DFT results

## PdNi4, (100)-cut slab, roughly 7 Å in thickness, a {211} face of the cubic parent, outermost nickel substituted with cobalt
N12 results
net magnetic moment: 0.78 μB/atom

## NbMoHfTiO8 (P2)
LAK results
net magnetic moment: 0.25 μB/atom

## orthorhombic Nb2TiVO8 (Cmmm)
r²SCAN+D3(BJ)-ATM results
net magnetic moment: 0.24 μB/atom

## Mn2CoO6 (C2/m), sheet, 1 layer
HSE06+D3(BJ) results
remark: not the ground state
net magnetic moment: 0.78 μB/atom

## trigonal MnCu3Al6 (P3m1)
PBEsol results
net magnetic moment: 0.15 μB/atom

## orthorhombic MnNi5 (Cmmm)
PBEsol+SOC results
net magnetic moment: 0.98 μB/atom

## hexagonal ScNi5 (P6/mmm)
vdW-DF-cx results
net magnetic moment: 0.21 μB/atom

## InMnI3, (110)-cut slab, thickness ≈ 8 Å, indices referred to the ordered cell
HSE12 results
remark: not the ground state
net magnetic moment: 1.00 μB/atom

## tetragonal Co4NiIn5(110) surface (P4/mmm), 4.4 Å slab
PBEsol results
net magnetic moment: 0.63 μB/atom

## tetragonal TiCoNiCu(110) surface (P4mm), 8.4 Å slab
mBEEF results
net magnetic moment: 0.18 μB/atom

## Co6Pt2Ni (C2/m)
r²SCAN results
net magnetic moment: 1.40 μB/atom

## orthorhombic Fe3Al2(100) surface (Fdd2), 8.6 Å slab
PBEsol results
remark: doubtful: the cells may differ in a second way, such as a distortion that only some of them made, so their differences needn't come from the stated change
net magnetic moment: 1.18 μB/atom